DFT results

Mn1 Nb8 (I4/mmm), (332) surface plane
functional: DFT (r2SCAN)
E_vac − EF: 3.84 eV

Cu1 Ni2 O4 (Fd-3m), double counting: fixed, bands: pbesol, kelvin: 600
functional: PBEsol+DMFT at 600 K with a fixed double counting
DMFT magnetic-ion character of the band-edge states (lesser of the two edge values, 0 if there is no gap or a broad band defines it): 0.00 %

Ga1 O3 Sn1 (P-31m)
functional: DFT (r2SCAN)
formation enthalpy: -1.74 eV atom⁻¹

Ba2Sr(AsO4)2 (R-3m)
functional: diffusion Monte Carlo on cohesion (with LDA's fixed nodes)
DMC atomization energy per atom: 5.14 eV atom⁻¹

spinel CdAl2O4 (Fd-3m)
functional: an optimally tuned hybrid with spin-orbit coupling
calculated Eg: 5.70 eV

Ge3 Ni2 Sc1 (I4/mmm)
functional: DFT (r2SCAN)
bulk modulus: 127 GPa

Al1 Cu2 Nd1 (P63/mmc)
functional: DFT (r2SCAN)
crystallographic density Dx: 6.54 g/cm3
ΔE vs. competing phases: 24 meV per atom
density of states at the Fermi level: 0.77 per eV per atom

tetragonal PbVO3, (110) surface plane
functional: DFT (r2SCAN)
VBM depth below vacuum: 4.34 eV

silver hexafluorotantalate (AgTaF6) (R-3)
functional: r²SCAN+rVV10
formation enthalpy: -2.96 eV atom⁻¹

FeNiSb4 (P21/c)
functional: DFT (r2SCAN)
bulk modulus: 87 GPa

Mg1 O3 V1 (Cmcm), double counting: following, kelvin: 600
functional: r²SCAN+DMFT at 600 K
DMFT magnetic-ion character of the band-edge states (lesser of the two edge values, 0 if there is no gap or a broad band defines it): 81 %

Cu1 F6 Pt1 (P-1)
functional: r²SCAN+U
bulk modulus: 46 GPa

caesium antimony bromide (Cs3Sb2Br9) (P-3m1)
functional: r²SCAN+rVV10
net magnetic moment μ: 0.00 μB per atom

Ag2 Cd1 Ge1 Te4 (I-4)
functional: DFT (r2SCAN)
volume per atom: 32.2 A^3/atom

MgAl2Se4 (I-4)
functional: AFQMC on cohesion (against r²SCAN+rVV10)
AFQMC correction to E_coh: -0.08 eV atom⁻¹

Ge2 Ru2 Th1 (I4/mmm)
functional: DFT (r2SCAN)
net magnetic moment μ: 0.00 μB per atom